Computed values

r²SCAN run on YAlC in Cmcm finished: phonon cutoff energy = 80 meV
r²SCAN run on stillwellite-type SrBPO5 finished: one-dimensional r.m.s. amplitude of vibration of strontium atoms at 298 K = 0.086 Å, one-dimensional r.m.s. amplitude of vibration of boron atoms at 298 K = 0.077 Å, one-dimensional r.m.s. amplitude of vibration of phosphorus atoms at 298 K = 0.068 Å, one-dimensional r.m.s. amplitude of vibration of oxygen atoms at 298 K = 0.098 Å
r²SCAN run on Y2Cu2O2SeS in P4mm finished: E_form = -2.22 eV atom⁻¹
r²SCAN+SOC run on PtSe in P4_2/mmc, p-type conduction (remark: The undoped crystal's own electrons and holes change the coefficient by 10 μV/K or more up to 10¹⁸ per cm³ at 300 K, up to 10¹⁹ at 600 K and up to 10²⁰ at 900 K, and the second set's often at heavier doping and lower temperature too. Those values hang on the gap, and on giving electrons and holes the same relaxation time. r2SCAN usually makes a gap too narrow. HSE06 gives these bands a gap of 1.07 eV) finished: (PF/τ)_max (300 K) = 34 ×10¹⁰ W/(m K² s), (PF/τ)_max (600 K) = 78 ×10¹⁰ W/(m K² s), (PF/τ)_max (900 K) = 110 ×10¹⁰ W/(m K² s)
r²SCAN+SOC run on Zr3N4 in Fd-3m, holes (remark: The undoped crystal's own electrons and holes change the coefficient by 10 μV/K or more up to 10¹⁸ per cm³ at 900 K, and the second set's often at heavier doping and lower temperature too. Those values hang on the gap, and on giving electrons and holes the same relaxation time. r2SCAN usually makes a gap too narrow. HSE06 gives these bands a gap of 1.59 eV) finished: 600 K Seebeck coefficient when doped to 1e+18 carriers per cubic centimeter = 720 μV K⁻¹, 600 K Seebeck coefficient when doped to 1e+19 carriers per cubic centimeter = 522 μV K⁻¹, 600 K Seebeck coefficient when doped to 1e+20 carriers per cubic centimeter = 326 μV K⁻¹, 600 K Seebeck coefficient when doped to 1e+21 carriers per cubic centimeter = 152 μV K⁻¹
r²SCAN+SOC run on SmPdAs in P6_3mc, p-type conduction (remark: The undoped crystal's own electrons and holes change the coefficient by 10 μV/K or more up to 10²⁰ per cm³ at 300 K, up to 10²⁰ at 600 K and up to 10²¹ at 900 K, and the second set's often at heavier doping and lower temperature too. Those values, of which some even have their sign reversed, hang on the overlap, and on giving electrons and holes the same relaxation time. r2SCAN can close a real gap. In the DFT code and without spin-orbit coupling, HSE06 gives these bands no gap) finished: 300 K Seebeck coefficient when doped to 1e+18 carriers per cubic centimeter = -13 μV K⁻¹, 300 K Seebeck coefficient when doped to 1e+19 carriers per cubic centimeter = -13 μV K⁻¹, 300 K Seebeck coefficient when doped to 1e+20 carriers per cubic centimeter = -9 μV K⁻¹, 300 K Seebeck coefficient when doped to 1e+21 carriers per cubic centimeter = 17 μV K⁻¹
PBEsol+SOC run on YIrAl5 in P4/mmm finished: resistivity ρa at T = 300 K = 11 μΩ-cm, electrical resistivity along the c axis at 300 K = 26 μΩ-cm
r²SCAN+SOC run on CdGaSbTe in R3m (remark: The undoped crystal's own electrons and holes change the coefficient by 10 μV/K or more up to 10¹⁸ per cm³ at 300 K, up to 10¹⁹ at 600 K and up to 10¹⁹ at 900 K, and the second set's often at heavier doping and lower temperature too. Those values, of which some even have their sign reversed, hang on the gap, and on giving electrons and holes the same relaxation time. r2SCAN usually makes a gap too narrow. HSE06 gives these bands a gap of 0.41 eV) finished: S_undoped(300 K) = -159 μV K⁻¹, S_undoped(600 K) = -116 μV K⁻¹, S_undoped(900 K) = -106 μV K⁻¹